* Bi2Sr2RbCs in P4mm: LC-ωPBE calculated E_g 5.16 eV
* Pt2MoZr3Si3 in Amm2: HSE06 hybrid DFT calculated E_g 0.00 eV
* Zn2AuRu in Fm-3m: DFT (PBEsol) calculated E_g 0.00 eV
* GaAu2Mn in Fm-3m, +2.4% strain applied along the [110] axis: HSE06 hybrid DFT calculated E_g 0.00 eV
* MgZnO2 in R3m, at 2 GPa: r2SCAN meta-GGA calculated E_g 2.25 eV; vs experiment: Mg0.5Zn0.5O (alloy): band gap = 4.5 eV (film)
* V4WC5 in P-6m2: HSE06 hybrid DFT calculated E_g 0.00 eV
* AgKF2 in P6_3/mmc, biaxially strained by -1.5% in the (11-20) plane: vdW-DF-cx calculated E_g 1.69 eV
* IrNaCs2F6 in Fm-3m: DD-r2SCANH calculated E_g 7.32 eV
* Al3PSb2 in I-4m2, biaxially strained by +1% in the (110) plane: r2SCANh calculated E_g 1.57 eV
* Ni2SmP2 in Fmmm, biaxially strained by +1% in the (001) plane: HSE03 calculated E_g 0.00 eV
* Ga2CaO4 in Fd-3m: vdW-DF-C09 calculated E_g 2.74 eV
* Ga4As2BiP in I-4, biaxially strained by -0.8% in the (110) plane: HSE06 hybrid DFT calculated E_g 0.74 eV